{"formula": "Ba2SrWO6", "sg": "R-3", "case": "+1% uniaxial strain along [0001]", "xc": "r²SCAN", "calculated direct gap Eg,dir [eV]": 3.424}
{"formula": "In4Al2N3As3", "sg": "Cm", "xc": "LDA", "mean atomic volume [A^3/atom]": 18.8}